Crystal & Space group & Case & Method & Density of states within about 0.2 eV of the Fermi level [states/eV per atom] \\
\hline
Ta2MoCN2 & Pm & - & r²SCAN+D3(BJ) & 0.162 \\
TaWN$_{2}$ & Pmc2$_{1}$, No. 26 & in the TaNbN$_{2}$ lattice & hybrid DFT (HSE06) & 0.400 \\